Simulation summary

[HSE06 on r2SCAN geometries] low-density a-InGaZnO₄ (ρ = 4.75 g/cm³), O atom (neighbours Ga at 1.85 Å (which has 4 O), Ga at 1.85 Å (4 O), Zn at 2.01 Å (3 O); 2.92 Å from the defect) at interstitial H (charge -1; as H on metal; nearest metals Zn at 1.7 Å, In at 2.2 Å, In at 2.2 Å, Ga at 2.9 Å and In at 3.3 Å) (remark: such values missed their lab check; a learned potential made the glass; usually not the lowest form at this charge; includes a lasting rearrangement of the glass; the sign means little, as η is near 1): oxygen-17 quadrupolar coupling C_Q = 4.52 MHz, electric-field-gradient (EFG) asymmetry η = 0.95
[HSE06 on r2SCAN geometries] In-Ga-Zn oxide (amorphous, 2:1:1 metal atomic ratio), O atom (bonded to 2 In, 1 Ga and 1 Zn at 1.85 to 2.17 Å), undefected host, quenched structure no. 1 (remark: such values missed their lab check; a learned potential made the glass; the sign means little, as η is near 1): oxygen-17 quadrupolar coupling C_Q = 2.35 MHz
[r2SCAN meta-GGA] amorphous InGaO_x (In/Ga = 3/1), O atom (bonded to 4 In; 3.02 Å from the defect) at an O vacancy (charge 0; the missing O was bonded to 3 In; nearest metals In at 1.7 Å, In at 2.0 Å, In at 2.1 Å, In at 3.7 Å and In at 3.7 Å) (remark: such values missed their lab check; a learned potential made the glass; the structure isn't a minimum in HSE06; it may ionize in a larger cell; the sign means little, as η is near 1): oxygen-17 quadrupolar coupling C_Q = 2.08 MHz, electric-field-gradient (EFG) asymmetry η = 0.94